Calculated properties

Compound; Symmetry; Case; Method; Remark; Result
Mg3SeTe2; Imm2; +2.25% biaxial (010) strain at constant perpendicular cell length; LAK; -; "strain energy 9.061 meV atom⁻¹; mean biaxial stress (tension positive) 1.955 GPa"
Pb3Zn3TeS2Se3; P31m; -; DFT-LDA; -; electron effective mass m* 0.60 m_e
In2AgCu; P-6m2; -; GGA-PBE; -; atomic volume 19.9 Å3/atom
NbSI2; -; two-dimensional structure; AM05; -; calculated E_g (direct) 0.491 eV
GeSi2N4; P21/m; +1.6% biaxial strain in the (001) plane; GFN1-xTB (tight binding); -; "strain energy 5.565 meV atom⁻¹; mean biaxial stress (tension positive) 4.677 GPa"
SnSiO4; Pmmm; -; GGA-PBE; -; electron effective mass m* 0.25 m_e
manganese(III) oxide; R-3c; spin polarization neglected; PBE+U; doubtful: it includes the strain energy of another functional's geometry; total energy relative to the ferromagnetically initialized calculation 1933 meV per Mn atom
beta-B2HfO5; -; +6.75% shear deformation between [001] and [010]; HSE06@PBE; -; calculated bandgap energy 6.30 eV
Sb4S3Te3; C2/m; +2% biaxial (001) strain at constant perpendicular cell length; PET-OMat-S+D3(BJ) (machine-learned potential); -; "strain energy 5.134 meV atom⁻¹; mean biaxial stress (tension positive) 1.290 GPa"
chromium(II) fluoride; P2_1/c; +0.75% [100] uniaxial strain; GGA-PBEsol; -; electron effective mass m* 2.49 m_e
Pt3IrGe2Si2; Pm; +1.5% biaxial strain in the (010) plane; GGA-PBEsol; -; "maximum first-shell Ir–neighbour separation r_max 3.026 Å; relative change in the (010) interplanar spacing -1.837 %"
Li3SeS2; P4/mmm; at a pressure of 15 GPa; GGA-PBEsol; -; atomic volume 12.8 Å3/atom